DFT results

DFT (r2SCAN) predicts that D019 yttrium trialuminide (-2.4% biaxial strain in the (0001) plane) (remark: doubtful) has an energy relative to the unstrained cell of 12.34 meV/atom.
DFT (PBEsol) predicts that Co1 Fe4 (Fmmm) (-1.5% uniaxial strain along [100]) has a lattice constant a of 2.747 Å, a lattice constant b of 3.974 Å, a lattice constant c of 19.89 Å, a density of 8.635 g/cm³, a mean distance to the nearest neighbour of 2.412 Å and a shortest distance from Co to its first shell of neighbours of 2.410 Å.
DFT (PBEsol) gives As2 Ge1 O1 Si1 (Cc) a formation energy of -0.54 eV/atom.
PET-OMat-S (machine-learned potential) predicts that tetragonal strontium magnesium molybdate (+2.4% uniaxial strain along [100], other dimensions held) has a lowest optical phonon at the zone centre (negative if imaginary) of -45.64 cm⁻¹.